V2Rh3Ir3 [Pmmm]
functional: r2SCAN meta-GGA
CIELAB lightness L*: 88
a* (CIELAB colour): -1
CIE 1976 b* coordinate: -2
metric chroma C*ab: 3

Sr4CuAg3 [Pmm2]
functional: r2SCAN meta-GGA
CIELAB lightness L*: 83
a* (CIELAB colour): 2
CIE 1976 b* coordinate: 4
metric chroma C*ab: 5

MgIn₈ [I4/mmm]
functional: r2SCAN meta-GGA
CIELAB lightness L*: 96
a* (CIELAB colour): 0.00
CIE 1976 b* coordinate: 0.00
metric chroma C*ab: 0.00

Sr₂CaAg₉ [R-3m]
functional: r2SCAN meta-GGA
CIELAB lightness L*: 91
a* (CIELAB colour): 0.00
CIE 1976 b* coordinate: 6
metric chroma C*ab: 6

Ti₄CSe₅ [C2/m]
functional: r2SCAN meta-GGA
CIELAB lightness L*: 68
a* (CIELAB colour): 6
CIE 1976 b* coordinate: 8
metric chroma C*ab: 10

HfRhAu₂ [Pmmn]
functional: r2SCAN meta-GGA
CIELAB lightness L*: 74
a* (CIELAB colour): 3
CIE 1976 b* coordinate: -5
metric chroma C*ab: 6

Sc₄RuRh₂Sn [R-3m]
functional: r2SCAN meta-GGA
CIELAB lightness L*: 68
a* (CIELAB colour): 3
CIE 1976 b* coordinate: -3
metric chroma C*ab: 4

La₂SnSb [Cmcm]
functional: r2SCAN+rVV10
CIELAB lightness L*: 70
a* (CIELAB colour): 1
CIE 1976 b* coordinate: 0.00
metric chroma C*ab: 1

Ir4Cu2B3 [Amm2]
functional: r2SCAN meta-GGA
CIELAB lightness L*: 74
a* (CIELAB colour): -1
CIE 1976 b* coordinate: -2
metric chroma C*ab: 2

Ca₂Ga₃Si [Cm]
functional: r2SCAN meta-GGA
CIELAB lightness L*: 76
a* (CIELAB colour): 1
CIE 1976 b* coordinate: -9
metric chroma C*ab: 9

La₃In₄Ge [I4/mcm]
functional: r2SCAN meta-GGA
CIELAB lightness L*: 76
a* (CIELAB colour): -1
CIE 1976 b* coordinate: -1
metric chroma C*ab: 1

La₃CuAu₃ [Imm2]
functional: r2SCAN meta-GGA
CIELAB lightness L*: 79
a* (CIELAB colour): 4
CIE 1976 b* coordinate: 12
metric chroma C*ab: 12

V₂MoPt [P4/mmm]
functional: r2SCAN meta-GGA
CIELAB lightness L*: 82
a* (CIELAB colour): 0.00
CIE 1976 b* coordinate: 3
metric chroma C*ab: 3

LiNi₃Si [Cmcm]
functional: r2SCAN meta-GGA
CIELAB lightness L*: 78
a* (CIELAB colour): 0.00
CIE 1976 b* coordinate: 6
metric chroma C*ab: 6

Ta₃Pd₂ [I4/mmm]
functional: r2SCAN meta-GGA
CIELAB lightness L*: 76
a* (CIELAB colour): 2
CIE 1976 b* coordinate: -1
metric chroma C*ab: 3

Ba₂Au₃Sn₄Sb [P-4m2]
functional: r2SCAN meta-GGA
CIELAB lightness L*: 80
a* (CIELAB colour): 1
CIE 1976 b* coordinate: 1
metric chroma C*ab: 2

Zn₈Si [I4/mmm]
functional: r2SCAN meta-GGA
CIELAB lightness L*: 93
a* (CIELAB colour): 2
CIE 1976 b* coordinate: 4
metric chroma C*ab: 4

LaCo₃Ga₂ [P6/mmm]
functional: r2SCAN meta-GGA
CIELAB lightness L*: 79
a* (CIELAB colour): -1
CIE 1976 b* coordinate: 6
metric chroma C*ab: 6

ZnIn₄Ga [I422]
functional: r2SCAN meta-GGA
CIELAB lightness L*: 96
a* (CIELAB colour): 0.00
CIE 1976 b* coordinate: 0.00
metric chroma C*ab: 0.00

La₄YAs₅ [I4/m]
functional: r2SCAN+rVV10
CIELAB lightness L*: 64
a* (CIELAB colour): 3
CIE 1976 b* coordinate: -1
metric chroma C*ab: 3

ScNi₂Ge₃ [I4/mmm]
functional: r2SCAN meta-GGA
CIELAB lightness L*: 77
a* (CIELAB colour): 1
CIE 1976 b* coordinate: 2
metric chroma C*ab: 2

Sc₆In₂B [Fm-3m]
functional: r2SCAN meta-GGA
CIELAB lightness L*: 73
a* (CIELAB colour): 4
CIE 1976 b* coordinate: 2
metric chroma C*ab: 5

YNiCuIn [F-43m]
functional: r2SCAN meta-GGA
CIELAB lightness L*: 79
a* (CIELAB colour): 0.00
CIE 1976 b* coordinate: 23
metric chroma C*ab: 23

La₅AlTe₄ [I4/m]
functional: r2SCAN+rVV10
CIELAB lightness L*: 62
a* (CIELAB colour): 2
CIE 1976 b* coordinate: 15
metric chroma C*ab: 15